Simulation summary

According to DFT (LDA), trigonal Hg3Se2Te in P3m1 has a softest optical mode frequency at q = 0 (negative if unstable) of 18.28 cm⁻¹.
According to HSE06@PBE, TaNbO5 in P21/m has a calculated electronic band gap of 3.74 eV.
At the revPBE level, Heusler InFeCo2 shows a net magnetic moment μ of 1.31 μB/atom.
At the DFT-PBEsol level, YSc4InN6 in P4mm shows a unit cell dimension a of 3.234 Å, a lattice constant c of 13.78 Å, a mass density of 5.389 g/cc and an average nearest-neighbor distance of 2.216 Å.
At the DFT-PBE level, monoclinic Ta2ZrCdO8 in Cm shows a V/N of 13.5 A^3/atom.
At the DFT-r2SCAN level, LaV2F11 in I4/mcm shows a net magnetic moment μ of 0.14 μB/atom.
At the r2SCAN+D3(BJ) level, orthorhombic Ta2O5 in Pmmn shows a CBM effective mass of 0.50 m0.
According to DFT (LDA), Hg2P3Cl in C2/c (+1.6% uniaxial strain along [100]) has a calculated electronic band gap of 0.95 eV.
According to DFT-PBEsol, hexagonal CdRbBr3 in P63/mmc has a V/N of 32.7 A^3/atom.
According to DFT-PBE, monoclinic Al2GaInO6 in Cm has a calculated electronic band gap of 2.75 eV.
At the Stillinger-Weber (force field) level, tetragonal Cd5S2SeTe2 in I-4m2 (+1.2% uniaxial strain parallel to [001]) shows a V/N of 29.0 A^3/atom.
At the DFT-PBE level, orthorhombic InAuMg2 in Pmm2 shows a unit cell dimension a of 3.461 Å, a b of 4.512 Å, a lattice constant c of 5.412 Å, a mass density of 7.081 g/cc, an average nearest-neighbor distance of 2.918 Å and a shortest In nearest-neighbour distance of 2.987 Å.
At the DFT (LDA) level, zinc-blende AlP shows a V/N of 20.0 A^3/atom.
At the GFN1-xTB (tight binding) level, cubic Ge7C in P-43m shows a B0 of 84 GPa.
According to DFT-PBEsol, orthorhombic CdSSe4 in Pmn21 has a V/N of 32.6 A^3/atom.
In experiments on PbSe (phase not stated), the band gap is 0.27 eV (300 K, at L point). According to rev-vdW-DF2, tetragonal PbSe in I4/mmm has a calculated electronic band gap of 0.34 eV.